Simulation summary

Crystal; Symmetry; System; Method; Remark; Result
hexagonal La2O3; No. 164; Si substituting for La paired with Si substituting for La (SiLa–SiLa), charge 0, C1 but nearly Cs symmetry, local vibrational mode: the 5th highest of 6, mainly a stretch of O-Si; r2SCAN; -; "modal KE fraction (O neighbour, 1.72 Å from defect Si) 0.58; modal KE fraction on the defect Si with the larger d_min(Si–O) 0.35; displacement angle θ from the c axis (defect Si with the longer nearest-O distance) 54 degrees"
cristobalite-like GeSe2; No. 122; Ru substituting for Ge (RuGe); HSE06; a further charge may be stable; "upper limit of the stable charge-state range 1 e; lowest stable defect charge state -3 e"
ferroelectric orthorhombic HfO2; -; Y substituting for Hf paired with Y substituting for Hf (YHf–YHf), in its lowest form at each charge; DD-r2SCAN; not checked against measurements; "algebraically smallest eigenvalue of P_ij, the elastic dipole tensor, in the 0 charge state (positive if the crystal expands) 19.5 eV; intermediate eigenvalue of the elastic dipole tensor in charge state 0 (positive for lattice expansion) 29.2 eV; P_1 in the 0 charge state (elastic dipole principal values ordered P_1 ≥ P_2 ≥ P_3, positive for dilatation of the crystal) 32.3 eV"
a 5-atom Mn cluster on bare ZrN(100); -; unreacted with the surface; RPBE; "the same calculation in r2SCAN+rVV10 missed its lab check; the program warned about an electronic state"; relative energy of the upright or heaped isomer with respect to the flat-lying isomer -1.09 eV
C on Si's site near the interface of nitrided SiO2 on the polar faces of 4H-SiC; -; 3.9 Å into the 4H-SiC from interface 2, the C face, (000-1), of 4H-SiC against nitrided SiO2, at a site bonded to 4 C; HSE06; "one site in one model; shallow levels aren't counted"; lowest-energy charge state throughout the 4H-SiC gap 0.00 e
4H-SiC; No. 186; Cl substituting for C (ClC), 4H polytype, hexagonal (h) C site, neutral, 1 unpaired electron, averaged over directions; PBEsol (partly with r2SCAN force constants) + T-matrix and Boltzmann transport; "the same calculation in r2SCAN missed its lab check; leaves out scattering by the defect's spin or reorientation; from a small supercell, whose images affect the defect strongly"; "concentration of defects at which the phonon thermal conductivity at 300 K falls by 10% 3.6e+18 per cm³; concentration of defects at which the phonon thermal conductivity at 300 K falls by 50% 6.8e+19 per cm³"
amorphous In-Ga oxide (In:Ga = 1:1); -; "O atom (bonded to 2 In and 2 Ga; 2.86 Å from the defect) at an O vacancy (charge 0; the missing O was bonded to 3 In and 1 Ga; nearest metals In at 1.7 Å, In at 2.0 Å, In at 2.4 Å, Ga at 2.4 Å and Ga at 3.4 Å)"; LAK on r2SCAN geometries; "such values missed their lab check; a learned potential made the glass"; C_Q (e²qQ/h) of ¹⁷O -2.01 MHz
individual copper adatom on a two-monolayer pseudomorphic cobalt film on Rh(111); -; -; transition-state theory on PBEsol; "not checked against measurements; the adatom is metastable, as it's lower once it enters or rearranges the surface; the added element's arrangement is assumed; only a scale, as the barrier is under 3 kT"; "hopping rate per path in the easiest direction at 100 °C 2e+11 s⁻¹; hopping rate per path in the easiest direction at 250 °C 4e+11 s⁻¹; hopping rate per path in the easiest direction at 400 °C 5.9e+11 s⁻¹"
polar orthorhombic (Pca21) HfO2 with Sr on 3.12% of the cation sites and Ta on 6.25% of the cation sites; -; stress-free, one quasi-random Hf29Ta2SrO64 cell; LDA; -; "average low-frequency dielectric constant at constant strain 21.8; ε_aa(0) at fixed strain, a being the long axis 19.7; static dielectric constant along b at fixed strain 24.4; ε_cc(0) at fixed strain, c being the polar axis 21.4"
gas-phase reaction MoO2(acac)2 + C6H5OH → MoO(OC6H5)(acac)2(OH); -; "second reactant: a molecular model of a phenolic hydroxyl; surface modeled: an oxidised carbon mask, or a resist; acac: acetylacetonate"; ωB97X-D3(BJ); -; "entropy of the singlet transition state relative to the separated reactants at 298 K and 1 bar -201.6 J/(mol K); ΔZPVE from the separated reactants to the singlet TS -6.6 kJ mol⁻¹"
hydroxylated (-111)-oriented monoclinic ZrO2 surface with 4.5 × 10¹⁴ bridging OH/cm²; -; "band of the Zr-O stretch of O bonded to Hf and Zr (mixed with the antisymmetric Zr-O stretch of O bonded to Hf and three Zr; one mode per cell) at the reacting site before the step O-HfCl3* + H2O → O-HfCl2(OH)* + HCl (earlier: HfCl4 binds at O-H and loses Cl as HCl), 1.3 nm² cell"; rev-vdW-DF2; -; d_avg of the bonds involved in the stretching mode 2.018 Å
ordered Mg0.75Cd0.25Te; No. 215; Ti substituting for Cd (TiCd), an ordered alloy; HSE06; this method missed its lab check on levels; "zero-phonon transition energy for electron capture by the q = +1 defect 1.68 eV; relaxation energy E_rel (electron capture, initial charge +1) 0.30 eV; average phonon energy ⟨ħω⟩ for electron trapping at a defect of charge +1 25 meV; HR factor S, lower limit (e⁻ capture, charge state +1) 12.0; classical CC-diagram barrier to nonradiative electron trapping by a defect of charge +1 1.56 eV; photoluminescence peak energy for radiative recombination of a conduction-band electron with the defect in charge state +1 1.38 eV"